Computed values

DFT (r2SCAN) run on YAgS2 (P-421m) finished: gap slope with pressure = -8.4 meV/GPa, calculated gap slope with log volume = 0.59 eV, calculated least direct gap slope with log volume = 0.59 eV, hydrostatic bulk modulus = 70.6 GPa
DFT (r2SCAN) run on LaLu3S6 (P21/m) finished: gap slope with pressure = -39.3 meV/GPa, calculated gap slope with log volume = 3.08 eV, calculated least direct gap slope with log volume = 3.08 eV, hydrostatic bulk modulus = 78.5 GPa